First-principles data

Q: What does GGA-PBEsol give for a (110)-oriented surface of tetragonal Ca3CuN2O (P4/mmm) (9.8 Å thick film)?
A: The calculated bandgap is 0.00 eV.

Task: estimate the HISS result for the (001) surface of SrAg2Te2 (C2/c) (6.8 Å film).
Answer: calculated bandgap 1.99 eV

Task: estimate the r2SCAN+rVV10 result for gold at the nickel position (AuNi) in cubic ZrNi4In (F-43m) (1/16 substitution).
Answer: near-Fermi-level density of states (DOS, window half-width ≈ 0.4 eV) 0.791 states/eV per atom

Task: estimate the LDA result for Si substituting for O in delafossite CuInO2 (R-3m) (1 in 26).
Answer: net magnetic moment of the simulation cell (spin only) 2 μ_B and largest on-site spin moment 0.695 μ_B

Task: estimate the GGA-PBEsol result for monoclinic Mg4CuIn (C2/c) (remark: without LO-TO splitting).
Answer: highest phonon wavenumber at q = 0 (without LO–TO splitting) 283 1/cm

Q: What does r²SCAN give for a neutral oxygen interstitial (O_i) in tetragonal Y5Ag2In (I4/mcm) (32-atom simulation cell)?
A: The near-Fermi-level density of states (DOS, window half-width ≈ 0.4 eV) is 1.034 states/eV per atom.

Task: estimate the HSE06+D3 result for triclinic Sc2AsPS8 (P1).
Answer: crystal density 2.719 g cm⁻³, mean nearest-neighbor separation 2.165 Å, cell parameter a 6.302 Å, unit-cell parameter b 6.540 Å, c 6.823 Å and mean P–neighbor distance (4 nearest neighbors) 2.035 Å

Task: estimate the r2SCAN+D3(BJ)-ATM result for a (010)-oriented surface of orthorhombic ZnSiO3 (zinc metasilicate) (Pnc2) (7.2 Å thick film).
Answer: E_surf 0.89 J/m^2

Q: What does HSE give for silver at the gallium position (AgGa) in tetragonal Ga2S2Te (I4_1md) (1/12 substitution) (remark: doubtful: it includes the strain energy of another functional's geometry)?
A: The substitution energy E_sub is 2.46 eV.

Q: What does r²SCAN give for a (110)-oriented surface of monoclinic LaY4As5 (C2/m) (7.8 Å thick film)?
A: The E_surf is 1.48 J/m^2.

Task: estimate the HSE06+D3(BJ) result for a neutral selenium monovacancy (VSe) (site 6 of 6) in triclinic BiSb5Se6Te3 (P1) (30-atom simulation cell).
Answer: calculated largest eigenvalue gap in the neighborhood of the Fermi level 0.514 eV and calculated ε(lowest unoccupied) − ε(highest occupied) 0.514 eV

Q: What does r2SCAN+rVV10 give for orthorhombic MoVSe4 (Pmma)?
A: The cell parameter a is 12.85 Å, the unit-cell parameter b is 3.306 Å and the c is 5.782 Å.

Task: estimate the SevenNet-l3i5 (machine-learned potential) result for platinum at the nickel position (PtNi) in hexagonal CoNiAl6 (P-6m2) (1/4 substitution).
Answer: substitution energy E_sub -1.18 eV

Q: What does r²SCAN give for rhombohedral Cu2NiAu3Ag3In6 (R3)?
A: The crystal density is 10.20 g cm⁻³, the mean nearest-neighbor separation is 2.696 Å, the cell parameter a is 7.784 Å, the c is 16.65 Å, the mean Ni–neighbor distance (11 nearest neighbors) is 2.816 Å and the mean Cu–neighbor distance (11 nearest neighbors) is 2.836 Å.

Q: What does GGA-PBEsol give for a (001)-oriented surface of orthorhombic CaCu2In (Pmma) (7.2 Å thick film)?
A: The near-Fermi-level density of states (DOS, window half-width ≈ 0.2 eV) is 0.693 states/eV per atom.

Task: estimate the r²SCAN result for iron at the copper position (FeCu) in stannite copper zinc germanium selenide (1/8 substitution).
Answer: cell parameter a 5.598 Å, c 11.22 Å, ⟨d⟩ from the doped site to its 4 NNs 2.423 Å and volume change per atom 0.962 %